DFT results

When the band of the antisymmetric deformation of CH3 bonded to N (8 modes per cell) at the reacting site after the step O-SiMe3* + SiH(NMe2)3 → O-SiH(NMe2)2* + SiMe3(NMe2) (earlier: SiMe3(NMe2) binds at O-H and loses NMe2 as HNMe2) on (101) surface of α-cristobalite SiO2 with 4.9 Q³ silanols/nm² (1.6 nm² surface cell) is calculated with r2SCAN+rVV10 (remark: not checked against measurements; the product may have lower forms), the per-cell infrared absorption intensity for light polarized normal to the surface is 22 km/mol.